DFT results

| Crystal | Case | Theory | Remark | Result |
|---|---|---|---|---|
| the reaction SiClF* → SiCl* + F* on Si-terminated Mo3Si(110) | - | rev-vdW-DF2 | - | F-Si distance in the transition state (breaking bond) 1.84 Å; magnitude of the transition state's imaginary frequency (rigid slab) 90 cm-1; net Bader charge on the adsorbate in the transition state -0.58 e; zero-point correction to the forward barrier -0.02 eV |
| TiN(001)/m-HfO₂(010)/TiN(001) stack with 3.7 extra O atoms per nm² | O atom (bonded to 1 Si at 1.67 Å and 2 Hf at 2.11 to 2.28 Å; bonded to the added Si; 2.0 Å into the monoclinic HfO2(010) from the electrode's outer plane) at Si on Ti's site (0.4 Å outside the electrode's outer plane) in a stack | LAK ΔSCF on r2SCAN geometries | atoms' shifts narrowly missed their lab check; one small model of the interface; the shift's zero is unsure by a few tenths of an eV | core-level O 1s binding-energy shift (relative to the mean line 3 to 5.5 Å from the metal in the monoclinic HfO2(010) without the defect) 0.67 eV |
| indium zinc oxide (amorphous, 1 In per 3 Zn) | H atom (of a hydroxyl; nearest O at 1.006 and 1.67 Å; its O has Zn at 1.97 Å (which has 4 O), Zn at 2.07 Å (4 O), Zn at 2.15 Å (4 O)) at interstitial H (charge +1; as a hydroxyl; nearest metals Zn at 2.4 Å, Zn at 2.5 Å, Zn at 2.6 Å, In at 2.7 Å and Zn at 2.8 Å) | HSE06 on r2SCAN geometries | such values missed their lab check, which had only other elements; a learned potential made the glass; includes a lasting rearrangement of the glass | quadrupole coupling C_Q of ²H 0.181 MHz; field-gradient asymmetry η 0.07 |
| substitutional Si on Al sites at the Σ3 (111)[1-10] STGB in CsCl-structured RuAl | 1.62 at/nm² of solute | r2SCAN + Landauer transport | this method missed its lab check on pure metals' clean boundaries; the solute hardly binds there; the solute's site lies off the boundary plane; may not be converged | specific resistance added to the clean boundary's -0.060 fΩ m²; specific resistance 1.44 fΩ m²; mean electron reflection probability 66.7 %; Landauer conductance per area 0.4619 ×10¹⁵ S/m² |
| Mo at an Ni site in a-Ni₅₅W₄₅ | sample mean, one value per site | r2SCAN | not checked against measurements; a learned potential made the glass | substitution energy (against bulk Mo and bulk Ni) 0.58 eV |
| amorphous mixed oxide of indium, gallium and zinc in the atomic proportions 1:2:1 | In atom (neighbours O at 2.04, 2.07, 2.12, 2.15 and 2.18 Å; nearest metal In at 3.14 Å; 2.37 Å from the defect) at an O vacancy (charge +2; the missing O was bonded to 2 In and 1 Ga; nearest metals In at 2.4 Å, Ga at 2.6 Å, Ga at 2.8 Å, In at 3.0 Å and Ga at 3.2 Å) | LAK on r2SCAN geometries | such values missed their lab check, which had only other elements; a learned potential made the glass | quadrupole coupling C_Q of ¹¹⁵In -192 MHz; field-gradient asymmetry η 0.83 |
| amorphous mixed oxide of indium, gallium and zinc in the atomic proportions 1:3:2 | O atom (bonded to 2 Ga and 2 Zn; to 2 Ga and 1 Zn without the defect; 3.09 Å from the defect) at an O vacancy holding one H (charge -1; as H on metal; the missing O was bonded to 1 In and 2 Ga; nearest metals Ga at 1.5 Å, Ga at 1.7 Å, In at 2.7 Å, Zn at 3.1 Å and In at 3.5 Å) | LAK on r2SCAN geometries | such values missed their lab check; a learned potential made the glass; metals trap two of the electrons, and in HSE06 such forms are almost never as stable as charge +1 | quadrupole coupling C_Q of ¹⁷O 2.98 MHz |
| gas-phase DEA reaction AlH₂(AsH₃) + e⁻ → AlH(AsH₃) + H⁻ | - | PBE0-D3(BJ)//ωB97X-D3(BJ) | not checked against measurements | thermochemical threshold energy at 0 K 1.77 eV |